Calculated properties

Crystal  Space group  Theory  Remark  Bulk modulus [GPa]
ordered BaSb1.5As0.5P  P1  PET-OMAD-S (machine-learned potential)  -  35
YTaN2O  Pmc21  hybrid DFT (HSE06)  -  184
BaAg2Al2  P4/nmm  DFT-PBEsol  -  58
ScPtNiSn  F-43m  DFT-PBEsol  -  154
Ti4Ir3  P-1  MACE-MPA-0 (machine-learned potential)  doubtful  192
Ba3Sr3Ca  P63/m  DFT-PBEsol  -  11
KAgRuCl6  P312  DFT-PBEsol  -  16
ZrTaPtGe2  Cm  DFT-PBEsol  -  181
Fe4CoNi3B4  Amm2  MACE-MPA-0 (machine-learned potential)  -  230
Ti2InS  R-3m  MACE-MPA-0 (machine-learned potential)  -  98
NaMg2AlS4  I-42m  DFT (r2SCAN)  -  51
ordered Mg0.75Cd0.25Se0.25Te0.75  Amm2  PET-OMAD-S+D3(BJ) (machine-learned potential)  -  42
Fe13CoIr2  P4/mmm  PET-OMat-S (machine-learned potential)  -  154
W3Fe4Ga  Pmmm  DFT-PBEsol  doubtful  253
ordered WS1.5Te0.5  R3m  rev-vdW-DF2  -  55
CoPtNi2  P4/mmm  hybrid DFT (HSE06)  doubtful: the cell isn't fully relaxed  175
TlInCl6  C2  rev-vdW-DF2  -  15
FeCoPd2Ni5  Cm  DFT-PBEsol  -  216
FrRbK2Br4  P2/m  DFT (r2SCAN)  -  14
Ga5As3Se3  Pmm2  DFT (r2SCAN)  -  51
MgTa2Se2S2  Pnnm  SOGGA  -  87
Zr2CrZn  P4/mmm  PET-OMat-S (machine-learned potential)  -  104
InGa3Se4  P2/m  PET-MAD-S 1.6+D3(BJ) (machine-learned potential)  -  31
Ta5VCr2  I4/mmm  MACE-MPA-0 (machine-learned potential)  -  216